At the r2SCAN+rVV10 level, a surface O atom (bonded to Si, and to Si of the adsorbate; 0.4 Å below the adsorbate-free surface's top heavy atom) beside the adsorbed product of the step O-H* + SiMe3Cl → O-SiMe3* + HCl on a-SiO2 functionalized with OH at 4.1 groups/nm² (coverage 0.69 per nm²) (remark: one small patch, and a learned potential made the glass; the surface is metastable, as it has a lower form; the product may have lower forms) shows an O-Si bond distance of 1.59 Å and a r(O_surf–Si_ads) of 1.65 Å. According to HSE06 on r2SCAN geometries, an O atom (neighbours In at 2.06 Å (which has 4 O), In at 2.07 Å (5 O), In at 2.17 Å (5 O); 2.08 Å from the defect) at an O vacancy (charge +2; the missing O was bonded to 2 In and 1 Ga; nearest metals In at 2.3 Å, In at 2.4 Å, Ga at 2.6 Å, Zn at 3.4 Å and Ga at 3.5 Å) in amorphous phase of In-Ga-Zn-O with 3:1:2 cation stoichiometry (remark: such values missed their lab check; a learned potential made the glass) has a ¹⁷O quadrupole coupling constant (C_Q) of 5.94 MHz and an EFG asymmetry parameter η of 0.33. At the vdW-DF2 level, trisilylamine adsorbed on TiN(111), with a full layer of O in the places of the next N, and H on one O in three (coverage 1.08 per nm², intact) (remark: not checked against measurements; an idealized termination) shows an adsorption energy, defined as E(adsorbate/surface) − E(surface) − E(free adsorbate) of -0.62 eV. At the r2SCAN level, an interstitial O2 molecule in amorphous In-Ga-Zn oxide (In:Ga:Zn = 3:1:1) (charge 0, as a triplet O2 molecule, with O bonded to no metal, and O bonded to no metal) (remark: a learned potential made the glass) shows an oxygen–oxygen bond length of 1.209 Å, a highest local vibrational mode frequency of the defect (harmonic, frozen host) of 1560 cm-1 and a mean q_Bader of that O of -0.06 e. According to r2SCAN on r2SCAN+rVV10 geometries, the reaction P=O + HF → P(F)-OH of one molecule with one P=O bond in borophosphosilicate glass (Si28B6P4O75, B:P:Si = 3:2:14) (mean over 3 typical bonds) (remark: barely checked against measurements; the glass is a bond-switching model; probably about 0.2 eV too low, to judge by coupled cluster on molecules) has a TS energy (relative to the isolated molecule and bare glass) of 0.44 eV and a ΔE‡ relative to the molecule's lowest minimum beside the bond of 0.92 eV. At the LC-ωPBE-D3(BJ)/SMD//B3LYP-D4 level, the aqueous oxidation of the Si-B bond of Si(OH)3-BH3⁻ (a cluster model of boron-doped silicon) by peracetic acid (3 further explicit waters, etchant at 1 mol/L, one-step oxidation) (remark: this method missed its lab check) shows a free energy of activation ΔG_act (25 °C, max. rise from reactants or any prior minimum) of 130.2 kJ/mol and a log₁₀(k_TST/s⁻¹) per bond (25 °C, [etchant] = 1 M) of -10.0. According to rev-vdW-DF2, cyclo[C(CH(CH3)2)CH2CH2CH(CH3)CHCH]* on Ru(10-11) (remark: this method missed its lab check) has an E_form using CH4 gas and H2 gas as references of 5.62 eV. According to r2SCAN+rVV10, hexagonal 4H-SrHfO3 (stress-free, space group P31c) (remark: not checked against measurements; the 4H hexagonal cell's phonons weren't tested) has an average Sr bond length of 2.569 Å, an effective co-ordination number of strontium of 5.7, an average Hf bond length of 2.084 Å and an effective co-ordination number of hafnium of 5.9. According to LAK with a full core hole on r2SCAN geometries, an O atom (neighbours Ga at 1.84 Å (which has 4 O), Zn at 1.95 Å (4 O), In at 2.07 Å (5 O)) in am-InGaZnO4 (defect-free, quenched sample 2, 1 eV broadening, energy scale calibrated to ZnO's measured peak) (remark: not checked against measurements; a learned potential made the glass) has an O K-edge σ_abs at peak 1 of 4 of 0.80 Mb, a maximum cross-section σ_max of O K-edge absorption peak 2 of 4 of 0.98 Mb, an O K-edge XANES peak cross-section (peak 3 of 4) of 0.40 Mb and a σ_abs at the 4th of 4 O K-edge maxima of 0.46 Mb. At the PBE0-D3(BJ) level, the gas-phase reaction W(CF3)Cl5 → WCl5 + CF3 (remark: spin-orbit coupling is treated only roughly) shows a bond dissociation enthalpy (BDE) at 298 K of 74.3 kJ/mol and a reaction entropy at 298 K and 1 bar of 182 J/(mol K). At the rev-vdW-DF2 level, the reaction SiHCl* → SiCl* + H* on Co/Si-terminated CoSi2(110) (remark: this method missed its lab check) shows an activation energy from the adsorbed reactant of 0.03 eV. At the ωB97M-V without VV10//ωB97X-D3(BJ) level, gaseous SiH2Et (name: ethyldihydridosilicon) (remark: not checked against measurements) shows a static electronic polarizability (αxx + αyy + αzz)/3 of 8.85 Å3. According to PBEsol, a random distribution of silicon vacancies in NiSi2 (space group #225) (12.1 per 100 lattice sites, or 18% of the Si sites) (remark: not fully relaxed) has an atomic RMSD from ideal lattice sites of 0.24 Å and a largest principal strain against the perfect crystal at equal volume (in any cell, uncertain by up to 2 points) of 1.6 %. At the ωB97M-V//ωB97X-D3(BJ) level, the gas-phase dissociation WOBr3⁻ → WBr3 + O⁻ (remark: not checked against measurements) shows a 0 K dissociation energy of 8.13 eV. According to PBEsol, BaCu2Ga (space group #166) has an a_hex of 4.247 Å and a cell dimension c referred to hexagonal axes of 16.739 Å. According to PBEsol + non-self-consistent spin-orbit coupling on rescaled r2SCAN geometries, an unsupported (112) film with a thickness of 0.67 nm, made of TaAs (space group #109) (6 atomic layers, unlike faces with the top one Ta-terminated, 300 K, current along [1-10]) (remark: not checked against measurements; functionals differ widely on its moments; very sensitive to the Fermi level) has a ballistic conductance normalised to width of 2.36 G₀/nm, an area-normalized ballistic conductance of 0.273 ×10¹⁵ S/m², a conductance per unit cross section relative to bulk in the ballistic limit of 7.62 and a CRTA conductivity divided by the bulk value at identical τ of 3.37. At the PBEsol level, Hf3AlN (space group #63) (r2SCAN structure, axes a < c < b) shows an areal ballistic conductance for transport normal to the (111) plane of 0.666 ×10¹⁵ S/m². At the transition-state theory on r2SCAN+rVV10 (no better than guessing on published processes) level, the initial uptake of tricarbonyl(2,3-dimethylbutadiene)ruthenium after the inhibitor trimethoxy(propyl)silane (100 Pa; a layer with a one-molecule gap in each cell wherever it stays) on clean Ru(0001) vs. SiOCH modelled as methylated a-SiO2 with 2.8 Si-CH3/nm² and 1.4 OH/nm² (precursor at 10 Pa) (remark: this method missed its lab check on sticking probabilities; first steps on ideal surfaces, not a film's selectivity; one patch of a glass that a learned potential made; the limits are for a further step that takes 1 s or no time; the slab may have a lower form; this approach missed its lab check on selectivity; uptake on Ru(0001) is rough; uptake on SiOCH may be too low) shows a lower limit of log_10[R_uptake(Ru(0001))/R_uptake(SiOCH)] at 250 °C of 12.0, a lower limit of log_10[R_uptake(Ru(0001))/R_uptake(SiOCH)] at 350 °C of 11.1, an upper limit of the common logarithm of the uptake rate on Ru(0001) divided by that on SiOCH, 250 °C of 13.6 and an upper limit of the common logarithm of the uptake rate on Ru(0001) divided by that on SiOCH, 350 °C of 13.7. According to PBEsol ΔSCF on r2SCAN+rVV10 geometries, an Al atom (in C4H10Al; bonded to 2 C, and to O and 2 Ir of the surface) of reacted AlEt3 (split into C4H10Al (on Ir and O) and C2H5 (on O)) on Ir(111)-(2×2) with 0.25 ML of O in fcc sites (coverage 0.98 per nm²) (remark: not checked against measurements; other products may be lower) has a core-level Al 2p3/2 binding-energy shift (relative to Al bonded to 3 C in gaseous AlEt3, after adding the adsorbate-free surface's work function) of -0.46 eV. At the LAK on r2SCAN geometries level, an O atom (bonded to 4 Zn; 3.01 Å from the defect) at an O vacancy (charge 0; the missing O was bonded to 4 Zn; nearest metals Zn at 1.5 Å, Zn at 1.7 Å, Zn at 2.0 Å, Zn at 2.1 Å and Zn at 2.8 Å) in non-crystalline Ga-Zn oxide of metal composition Ga:Zn = 1:5 (remark: such values missed their lab check; a learned potential made the glass) shows a ¹⁷O quadrupole coupling constant (C_Q) of 2.13 MHz. At the PBEsol level, orthorhombic Pca2_1 Hf0.5Zr0.5O2 with Gd and Ce on 6.25% and 3.12% of the cation sites and compensating V_O on 1.56% of the O sites (stress-free, one quasi-random Zr15Hf14Gd2CeO63 cell, uniform polarization reversal with oxygen crossing the cation planes, through Pbcm) (remark: the same calculation in r2SCAN+rVV10 missed its lab check; real films switch at far lower fields) shows an intrinsic coercive field from the maximum slope of the switching path, forward of 16.6 MV/cm and an intrinsic coercive field from the maximum slope of the switching path, backward of 20.9 MV/cm. According to rev-vdW-DF2, adsorbed N2 on the silicon-terminated (210) surface of TiSi (indexed with b < c < a) (remark: this method missed its lab check on binding energies) has an adsorption Gibbs free energy ΔG_ads(T, p) at T = 200 °C and p = 10 Pa, harmonic approximation of 0.38 eV, an adsorption Gibbs free energy ΔG_ads(T, p) at T = 300 °C and p = 10 Pa, harmonic approximation of 0.60 eV and an adsorption Gibbs free energy ΔG_ads(T, p) at T = 400 °C and p = 10 Pa, harmonic approximation of 0.81 eV. At the r2SCAN+rVV10 level, tetragonal (P42/nmc) Hf0.5Zr0.5O2 with Gd on 12.5% of the cation sites, Ti on 6.25% of the cation sites and compensating vacancies on 3.12% of the O sites (stress-free, one quasi-random Hf13Zr13Gd4Ti2O62 cell) (remark: the tetragonal cell is distorted, and is tetragonal only on average) shows an ECN(Gd) of 7.4, an average bond length of Gd of 2.337 Å, an ECN(Hf) of 6.8, an average bond length of Hf of 2.141 Å, an ECN(Zr) of 6.5 and an average bond length of Zr of 2.143 Å. At the r2SCAN on r2SCAN+rVV10 geometries level, Y on the Hf sublattice paired with a missing O atom at the 180° ferroelectric domain wall on (010) in polar orthorhombic (Pca2₁) HfO2 (with the tetragonal pattern reversed and the polar layers in register, which is locally Pbca, charge +1, defect at (0, 0, 0) and (0.25, -0.25, -0.25) of the non-polar parent's cell, 3-fold O site, one defect per 53 Å² of wall, wall moving with oxygen staying in its cation tetrahedron) (remark: not checked against measurements) shows an energy barrier for moving the defect-free domain wall over the same wall area of 2.063 eV. According to DD-r2SCAN, a hafnium vacancy in polar orthorhombic HfO2 (space group #29) (net spin 0 μB at charge -2 and 1 μB at charge -3, in a metastable form at charge -3) (remark: a lower electronic state was found; one charge is never the lowest (negative U); one vibration describes it poorly; such barriers missed their lab check, and real ones can be far lower) has a classical barrier to hole trapping by the defect in charge state -3, from configuration-coordinate curves of 0.27 eV. At the B3LYP-D4/C-PCM with no outer waters level, [CaCl(H2O)6]+ in aqueous media (pentagonal bipyramidal, singlet) shows a Ca–Cl bond distance of 2.690 Å, a shortest Ca–Ow bond distance of 2.414 Å and a longest Ca–O(H2O) bond of 2.478 Å. At the HSE06 level, aluminum substituting for silicon in 4H-SiC (space group #186) (in its lowest form at each charge) (remark: not checked against measurements) shows a lowest principal elastic dipole moment at charge 0 (positive sign: defect expands the lattice) of -0.1 eV, a second-largest principal component of the elastic dipole tensor for charge state 0 (positive if the defect expands the lattice) of 7.9 eV and a P1 in the 0 charge state (elastic dipole principal values ordered P1 ≥ P2 ≥ P3, positive for dilatation of the crystal) of 7.9 eV. According to scalar-relativistic r2SCAN, a free pair of neutral sodium and germanium atoms (lowest electronic state found, classical scattering by the repulsive part of the potential, by centre-of-mass energy) (remark: not checked against measurements) has a diffusion cross-section Q⁽¹⁾ at E = 100 eV of 2.86 Å², a diffusion cross-section Q⁽¹⁾ at E = 300 eV of 1.70 Å², a diffusion cross-section Q⁽¹⁾ at E = 1000 eV of 0.817 Å² and a diffusion cross-section Q⁽¹⁾ at E = 3000 eV of 0.372 Å². According to optB88-vdW//rev-vdW-DF2, the reaction Ta(N(CH3)2)4(NH3)* → Ta(N(CH3)2)4* + NH3* on N-terminated ε-TaN(10-11) (remark: the same calculation in rev-vdW-DF2 missed its lab check) has an activation energy from the adsorbed reactant of 0.47 eV. At the HSE06 ΔSCF on r2SCAN geometries level, the nearest metal to an H on metal at an O vacancy holding one H (charge +1) in non-crystalline In-Ga oxide of metal composition In:Ga = 1:1 (remark: not checked against measurements; a learned potential made the glass; without the cell's charged background, about 0.2 eV higher per unit of positive charge; some sites include a lasting rearrangement of the glass) shows a lowest In 3d binding energy shift among 4 In sites with respect to the In average in the defect-free film of -0.20 eV and an In 3d BE shift vs. the defect-free film's In mean (highest of 4 sites occupied by In) of 0.32 eV. According to HSE06, an N DB with three Ga back bonds near the SiO2/GaN interfaces on the polar faces (1.1 Å into the GaN from interface 2, the N face, (000-1), of GaN against SiO2, Fermi level at the VBM of GaN, against H2 molecules) (remark: one site in one model; not checked against measurements) has a formation energy of the charge state 0 defect from the hydrogen-passivated site of 2.71 eV and a formation energy of the charge state -1 defect from the hydrogen-passivated site of 4.42 eV. According to LDA on r2SCAN geometries, the intrinsic stacking fault on (111) in InP (space group F-43m) (under 3% tensile strain along the plane's normal, counting the work against that constant stress) (remark: not checked against measurements) has a planar fault energy of 18.3 mJ/m².